First-principles data

According to DFT-LDA, the (010) surface of AgCuO2 (P21/c) (6.5 Å film) has an ionization energy of 5.66 eV.
At the HSE06 hybrid DFT level, the (11-20) surface of Cs2PtF6 (P-3m1) (6.2 Å film) shows an ionization energy of 7.22 eV.
At the TASK level, the (111) surface of K2Po (Fm-3m) (4.8 Å film) shows an ionization energy of 3.24 eV.
According to r2SCAN meta-GGA, the (11-20) Zn3HgS3Te surface (P3m1, trigonal) (10.0 Å slab) has an ionization energy of 5.48 eV.